DFT results

optB86b-vdW run on YB2C2(101) surface (space group I4/mcm, no. 140), 6.4 Å film finished: N(E) within ~0.2 eV of EF = 0.327 states/eV per atom
LDA run on TiNb2Mo3 (space group Cmm2, no. 35) finished: N(E) within ~0.2 eV of EF = 1.015 states/eV per atom
HSE run on Pb4SnS5 (space group C2/m), (010) surface, 4.1 Å film finished: calculated minimum direct band gap = 2.378 eV
HSEsol run on HgB2SnO6 (space group R-3, no. 148) finished: calculated band gap Eg = 3.58 eV
RS-DDH run on ScGaAl2N4 (space group Cmmm, no. 65), Ge_{Ga} defect, 1 in 4 (remark: doubtful) finished: total spin moment per cell = 0.250 μ_B, largest atomic spin magnetic moment = 0.092 μ_B
r²SCAN run on Y2Pt3PdGa4 (space group C222), Zn substituting for Ga (site 2 of 3), 1 in 12 finished: ΔE_sub = 0.41 eV
r²SCAN run on MnRuRh2Ga2 (space group Cm, no. 8) finished: N(E) within ~0.4 eV of EF = 0.466 states/eV per atom, spin polarisation in the vicinity of the Fermi level = 43.41 %, largest atomic spin magnetic moment = 3.827 μ_B, mixing energy relative to MnRh3Ga2 and MnRu3Ga2 in the Cmmm structure = 6.602 meV/atom
BEEF-vdW run on V2Ti2O7 (space group C2/m, no. 12), Nb_{Ti} defect, 1 in 6 finished: calculated E_gap (HOMO-LUMO) = 0.000 eV
r²SCAN run on ditantalum nitride (space group P-31m, no. 162), Co_{Ta} defect, 1 in 18 finished: N(E) within ~0.4 eV of EF = 0.360 states/eV per atom, spin polarisation in the vicinity of the Fermi level = -6.79 %, total spin moment per cell = 2.352 μ_B, largest atomic spin magnetic moment = 1.909 μ_B
MACE-MPA-0 (machine-learned potential) run on Pd2Ni3 (space group Pm, no. 6) finished: volume = 12.8 A^3/atom
GGA-PBEsol run on SrCo4O8 (space group R-3m, no. 166), neutral V_{O} defect (site 2 of 2), 26-atom cell finished: N(E) within ~0.4 eV of EF = 0.769 states/eV per atom, spin polarisation in the vicinity of the Fermi level = -45.18 %, total spin moment per cell = 3.975 μ_B, largest atomic spin magnetic moment = 0.444 μ_B
HSEsol run on MgRhGa (space group P31m), neutral Rh vacancy (next to 6 Ga and 3 Mg), 27-atom cell finished: N(E) within ~0.4 eV of EF = 0.281 states/eV per atom